| formula | theory | remark | work function of the parted electrode [eV] | unrelaxed work of separation [J/m²] |
|---|---|---|---|---|
| crystalline W3HfN4/Al2O3 gate stack, with 2 interfacial O atoms per nm² | DFT-r2SCAN | a learned potential made the glass | 5.487 | 1.747 |
| Tc3Ba/Al2O3 gate stack | DFT-r2SCAN | a learned potential made the glass | 2.236 | 1.284 |